DFT results

Calculations on InHf3S6 (space group #162) with r2SCAN yield a calculated energy gap of 0.00 eV. Calculations on BaBiO2I (space group Cmcm) with HSE06 yield a calculated energy gap of 3.92 eV. Calculations on Ca4Bi2Te (space group Cc) with HSE06 yield a calculated energy gap of 1.60 eV. With HSE06, we obtain for SrCa2Si2O7 (space group #139) a calculated energy gap of 6.06 eV. Calculations on Na4Li2SnO5 (space group #107) with r2SCAN+rVV10 yield a calculated energy gap of 2.98 eV. Calculations on CePH (space group #194) with r2SCAN+rVV10 yield a calculated energy gap of 0.63 eV. Calculations on aphthitalite (K1.5Na0.5SO4) with DD-r2SCANH yield a calculated energy gap of 10.40 eV. Calculations on CuZnBr3 (space group #21) with HSE06 yield a calculated energy gap of 2.97 eV. Calculations on BaIr3B2 (space group #191) with r2SCAN yield a calculated energy gap of 0.00 eV. With HSE06, we obtain for ε-Zn(OH)2 a calculated energy gap of 4.99 eV. Calculations on Sc2NF3 (space group Pn-3m) with GW (G0W0@r2SCAN) yield a calculated energy gap of 3.41 eV. With HSE06, we obtain for K2ZnBr4 (space group #11) a calculated energy gap of 4.96 eV. Calculations on cristobalite-type BAsO4 (space group #82) with DD-r2SCANH with spin-orbit coupling yield a calculated energy gap of 9.07 eV. With r2SCAN+rVV10, we obtain for SrAl2H2 (space group #164) a calculated energy gap of 0.00 eV. With HSE06, we obtain for Na8(O2)(PO4)2 (space group #2) a calculated energy gap of 4.80 eV. With HSE06, we obtain for Mg2AlO2(BO3) (space group #55) a calculated energy gap of 7.27 eV.